Ga2AlB2N5 in R3m
functional: DFT (r2SCAN)
mean electron mass: 0.42 electron masses

TaRuFeAl in #216
functional: DFT (r2SCAN)
mean electron mass: 0.24 electron masses

Mg2As2O7 (magnesium diarsenate) in #12, on the lattice of Mg2Ta2O7
functional: DFT (r2SCAN)
mean electron mass: 0.38 electron masses

CO2 in Pa-3, at 2 GPa
functional: DFT-PBEsol
mean electron mass: 0.75 electron masses

CS2 (carbon bisulfide) in #136
functional: DFT (LDA)
mean electron mass: 0.83 electron masses

PbTaNbO6 in P-1, P-1 order with 67% unlike pairs
functional: DFT-PBEsol
remark: doubtful: it relaxed to a cell whose proportions differ from the given one's by over 8%
mean electron mass: 0.98 electron masses

Pb3Mg2S5 in C2/m
functional: mBJ
mean electron mass: 0.32 electron masses

BiInCl6 in #148
functional: BEEF-vdW
mean electron mass: 0.89 electron masses

Na2H2Te in C2/c
functional: HLE17
remark: doubtful
mean electron mass: 0.39 electron masses

Sb3Cl14Br in #87, on the lattice of P3Cl14Br
functional: DFT-PBEsol
mean electron mass: 0.27 electron masses

C10H10Br2N2 in P-1
functional: HSE06+D3(BJ)
mean electron mass: 1.97 electron masses

Zr3TiS8 in #215
functional: LAK
remark: doubtful
mean electron mass: 1.03 electron masses

high-temperature barium metasilicate, at 3 GPa
functional: DFT (r2SCAN)
mean electron mass: 0.43 electron masses

CdTiO3 (cadmium metatitanate) in #140
functional: GLLB-SC
mean electron mass: 0.37 electron masses

scheelite strontium tungsten oxide in #88, +3% uniaxial strain along [110], other dimensions held
functional: DFT-PBEsol
remark: doubtful
mean electron mass: 2.77 electron masses

MgGeAs2 in I-42d, +2.4% biaxial strain in the (100) plane
functional: hybrid DFT (HSE06)
mean electron mass: 0.10 electron masses

reidite (zirconium(IV) silicate) in #88, +1.5% biaxial strain in the (110) plane, other dimensions held
functional: DFT-PBEsol
remark: doubtful
mean electron mass: 3.51 electron masses

Li2MnSiSe4 in #121, +2.25% biaxial strain in the (001) plane, other dimensions held
functional: DFT-PBEsol
mean electron mass: 1.55 electron masses

BaZrSn2O7 in C2
functional: DFT-PBEsol
mean electron mass: 0.43 electron masses

Ga4Al4TeSe7 in #156
functional: rev-vdW-DF2
mean electron mass: 0.47 electron masses

NaSrTiNbO6 in #216
functional: DFT-PBEsol
mean electron mass: 0.46 electron masses

NaAg2YCl6 in #146
functional: optB88-vdW
mean electron mass: 0.43 electron masses

Sn4AtI7 in Cm
functional: hybrid DFT (HSE06)
mean electron mass: 0.31 electron masses

HgInTeI in #156, +1.6% biaxial strain in the (0001) plane, other dimensions held
functional: DFT (LDA)
mean electron mass: 0.13 electron masses